Task: estimate the r2SCAN result for SrMn2Ge [Cmcm].
Answer: net magnetic moment 0.00 μB/atom

Task: estimate the r2SCAN result for CrFe3B3 (chromium iron boride) [Pnma].
Answer: net magnetic moment 1.13 μB/atom

Task: estimate the r2SCAN result for chalcopyrite CuGaSe2 [I-42d].
Answer: net magnetic moment 0.00 μB/atom

Q: What does r2SCAN+rVV10 give for Al3SbO6 [Cmc21]?
A: The net magnetic moment is 0.00 μB/atom.

Q: What does r2SCAN give for Y4MnN5 (yttrium manganese nitride) [Cmcm]?
A: The net magnetic moment is 0.00 μB/atom.

Task: estimate the PBEsol result for the Lu-Y-Mn compound LuYMn4 [I-4m2].
Answer: net magnetic moment 0.00 μB/atom

Q: What does r2SCAN+rVV10 give for SnNbO3 [P21/c]?
A: The net magnetic moment is 0.00 μB/atom.

Q: What does r2SCAN give for Zr2GeN4 [I-42d]?
A: The net magnetic moment is 0.00 μB/atom.

Task: estimate the r2SCAN result for Be3SiB2 [Pnma].
Answer: net magnetic moment 0.00 μB/atom

Q: What does r2SCAN give for GaB (gallium boride) [P1]?
A: The net magnetic moment is 0.00 μB/atom.

Task: estimate the r2SCAN result for hexagonal diamond Sn [P63/mmc].
Answer: net magnetic moment 0.00 μB/atom

Task: estimate the r2SCAN result for MoSi (molybdenum silicide) [P213].
Answer: net magnetic moment 0.00 μB/atom

Task: estimate the r2SCAN+rVV10 result for Sb2F5 [Pnnm].
Answer: net magnetic moment 0.00 μB/atom

Task: estimate the r2SCAN result for the Ti-V-Ga compound TiV5Ga2 [Pmmm].
Answer: net magnetic moment 0.00 μB/atom

Task: estimate the r2SCAN+rVV10 result for the Cu-Bi compound CuBi3 [P21/c].
Answer: net magnetic moment 0.00 μB/atom

Q: What does r2SCAN give for AlGe2MoN5 [Cmc21]?
A: The net magnetic moment is 0.00 μB/atom.

Task: estimate the r2SCAN result for Au6AlSi (gold aluminum silicide) [Pmc21].
Answer: net magnetic moment 0.00 μB/atom

Q: What does HSE06 give for Ag6O(SeO3)2 [R-3m]?
A: The net magnetic moment is 0.00 μB/atom.

Q: What does r2SCAN give for ScTi3N5 [P-1]?
A: The net magnetic moment is 0.00 μB/atom.

Q: What does r2SCAN give for MgZrN2 (magnesium zirconium nitride) [R-3m]?
A: The net magnetic moment is 0.00 μB/atom.

Task: estimate the r2SCAN result for Ni3Ga2As (nickel gallium arsenide) [P-6m2].
Answer: net magnetic moment 0.00 μB/atom

Task: estimate the r2SCAN result for CrSn [R3].
Answer: net magnetic moment 0.00 μB/atom

Q: What does r2SCAN+rVV10 give for LaMnSbTe [Pmmn]?
A: The net magnetic moment is 0.00 μB/atom.

Q: What does r2SCAN+U give for Ti2Si2O7 [C2/c]?
A: The net magnetic moment is 0.00 μB/atom.

Task: estimate the r2SCAN+U+rVV10 result for YVI5 (yttrium vanadium iodide) [P-1] (remark: the magnetic order is undecided).
Answer: net magnetic moment 0.43 μB/atom

Task: estimate the r2SCAN result for the V-Pd-Au compound VPdAu [C2/c].
Answer: net magnetic moment 0.00 μB/atom

Q: What does r2SCAN give for LuFe12B6 [R-3m]?
A: The net magnetic moment is 1.36 μB/atom.

Task: estimate the r2SCAN+rVV10 result for NiZnAsBr [R-3m].
Answer: net magnetic moment 0.00 μB/atom

Task: estimate the r2SCAN result for Al4GeC2 [Fd-3m].
Answer: net magnetic moment 0.00 μB/atom

Task: estimate the r2SCAN result for Sr4Y2(Se2)(P2Se6)Se4 [P21].
Answer: net magnetic moment 0.00 μB/atom

Task: estimate the r2SCAN result for ordered Hf0.125Ti0.875 [Fm-3m].
Answer: net magnetic moment 0.00 μB/atom

Task: estimate the r2SCAN+U result for SrFe2O5 [C2/m] (remark: the magnetic order is undecided).
Answer: net magnetic moment 0.00 μB/atom